Calculated properties

LuPtP(10-11) surface (P-6m2) (slab: large) was studied in BEEF-vdW, on RPBE's structures, where its adsorption energy of C by BEEF-vdW equals 2.72 eV, its adsorption energy of O by BEEF-vdW equals -1.10 eV and its adsorption energy of C less that of O by BEEF-vdW equals 3.82 eV. Zr2PdGe(100) surface (P2_1/m) (slab: large) was studied in BEEF-vdW, on RPBE's structures, where its adsorption energy of C by BEEF-vdW equals 1.09 eV, its adsorption energy of CH3 by BEEF-vdW equals 0.73 eV and its adsorption energy of C less that of CH3 by BEEF-vdW equals 0.35 eV. MgPd6Sb(201) surface (P4/mmm) was studied in BEEF-vdW, on RPBE's structures, where its adsorption energy of C by BEEF-vdW equals 2.62 eV, its adsorption energy of CH3 by BEEF-vdW equals 0.81 eV and its adsorption energy of C less that of CH3 by BEEF-vdW equals 1.81 eV. Within BEEF-vdW, on RPBE's structures, TiRhZn(0001) surface (P-3m1) is found to have an adsorption energy of C by BEEF-vdW of 2.08 eV, an adsorption energy of CH3 by BEEF-vdW of 0.52 eV and an adsorption energy of C less that of CH3 by BEEF-vdW of 1.56 eV.